The complex formed by an oxygen self-interstitial and an oxygen self-interstitial in β-Ga2O3 (charge +1, spin 1/2, about C1 symmetry, nucleus: O with 3 Ga at 1.84 to 1.94 Å, 2.69 Å from the atom with the most spin) was studied in r2SCAN on HSE06 geometries (remark: this charge is never the stable one; in a test radical the isotropic part was over 25% off the all-electron value), where its ¹⁷O hyperfine coupling (Axx + Ayy + Azz)/3 equals -2.72 MHz and its ¹⁷O anisotropic HFCC A_aniso (A∥ = A_iso + 2A_aniso) equals -3.49 MHz. Within PBEsol on HSE06 geometries, a selenium atom occupying an oxygen lattice site in InGaZnO4 in P2/m (Ga and Zn ordered in rows, charge +3, spin 1/2, on the O site with 1 Ga and 3 In at a mean 2.15 Å, about C1 symmetry, nucleus: O with 1 Se at 1.84 Å, 1 Ga at 1.93 Å and 1 Zn at 2.11 Å, 1.84 Å from the atom with the most spin) (remark: this charge is never the stable one) is found to have a ¹⁷O hyperfine coupling (Axx + Ayy + Azz)/3 of -1.90 MHz, a ¹⁷O anisotropic HFCC A_aniso (A∥ = A_iso + 2A_aniso) of -7.99 MHz, an electric quadrupole interaction constant eQV_zz/h of O-17 of -6.48 MHz and a net spin within the atom's Voronoi cell of 0.044 electrons. Within PBEsol on HSE06 geometries, the complex formed by a chlorine atom occupying an oxygen lattice site and a hydrogen interstitial in alpha-Al2O3 in R-3c (charge +1, spin 1/2, about C1 symmetry, nucleus: O with 4 Al at 1.87 to 1.99 Å and 1 H at 2.00 Å, 2.0 Å from the atom with the most spin) (remark: this charge is never the stable one) is found to have a ¹⁷O hyperfine coupling (Axx + Ayy + Azz)/3 of -36.3 MHz, a ¹⁷O anisotropic HFCC A_aniso (A∥ = A_iso + 2A_aniso) of -10.7 MHz, an electric quadrupole interaction constant eQV_zz/h of O-17 of 2.01 MHz and a net spin within the atom's Voronoi cell of 0.062 electrons. The complex formed by a nitrogen atom occupying an oxygen lattice site and a silicon atom occupying a hafnium lattice site in monoclinic HfO2 (charge 0, spin 1/2, on the O site with 4 Hf at a mean 2.20 Å, about C1 symmetry, nucleus: O with 3 Hf at 2.03 to 2.11 Å, 2.62 Å from the atom with the most spin) was studied in HSE (remark: this charge is never the stable one), where its ¹⁷O hyperfine coupling (Axx + Ayy + Azz)/3 equals -3.18 MHz, its ¹⁷O anisotropic HFCC A_aniso (A∥ = A_iso + 2A_aniso) equals -1.94 MHz, its electric quadrupole interaction constant eQV_zz/h of O-17 equals -1.16 MHz, its electric field gradient asymmetry parameter equals 0.71, its net spin within the atom's Voronoi cell equals 0.009 electrons and its PAW-sphere p spin population of the atom equals 0.008 electrons. Within PBEsol on HSE06 geometries, a phosphorus atom occupying a silicon lattice site in sinoite (Si2N2O) (charge 0, spin 1/2, about C1 symmetry, nucleus: O with 1 Si at 1.65 Å and 1 P at 1.69 Å, 1.69 Å from the atom with the most spin) (remark: this charge is never the stable one) is found to have a ¹⁷O hyperfine coupling (Axx + Ayy + Azz)/3 of -121 MHz, a ¹⁷O anisotropic HFCC A_aniso (A∥ = A_iso + 2A_aniso) of -24.8 MHz, an electric quadrupole interaction constant eQV_zz/h of O-17 of -5.58 MHz and a net spin within the atom's Voronoi cell of 0.164 electrons. Within r2SCAN on HSE06 geometries, a tungsten atom occupying a titanium lattice site in rutile (TiO2) (charge +1, spin 1/2, about D2h symmetry, nucleus: O with 3 Ti at 1.94 to 1.99 Å, 3.49 Å from the atom with the most spin, mean of 4 alike) (remark: in a test radical the isotropic part was over 25% off the all-electron value) is found to have a ¹⁷O hyperfine coupling (Axx + Ayy + Azz)/3 of -0.54 MHz and a ¹⁷O anisotropic HFCC A_aniso (A∥ = A_iso + 2A_aniso) of -0.16 MHz. Within PBEsol on HSE06 geometries, the complex formed by a magnesium atom occupying a silicon lattice site and an oxygen monovacancy in α-quartz SiO2 in P3_221 (charge +1, spin 1/2, about C1 symmetry, nucleus: O with 1 Si at 1.67 Å and 1 Mg at 1.96 Å, with the most spin) (remark: HSE06, which gave the structure, may spread the hole too far) is found to have a ¹⁷O hyperfine coupling (Axx + Ayy + Azz)/3 of -18.5 MHz, a ¹⁷O anisotropic HFCC A_aniso (A∥ = A_iso + 2A_aniso) of -81.9 MHz, an electric quadrupole interaction constant eQV_zz/h of O-17 of -7.97 MHz and a net spin within the atom's Voronoi cell of 0.557 electrons. A nitrogen atom occupying an oxygen lattice site in alpha-quartz GeO2 in P3_121 (charge 0, spin 1/2, about C1 symmetry, nucleus: O with 2 Ge at 1.74 Å, 2.85 Å from the atom with the most spin) was studied in DD-PBE0 on HSE06 geometries, where its ¹⁷O hyperfine coupling (Axx + Ayy + Azz)/3 equals -2.96 MHz, its ¹⁷O anisotropic HFCC A_aniso (A∥ = A_iso + 2A_aniso) equals -0.94 MHz, its electric quadrupole interaction constant eQV_zz/h of O-17 equals -7.61 MHz and its net spin within the atom's Voronoi cell equals 0.003 electrons.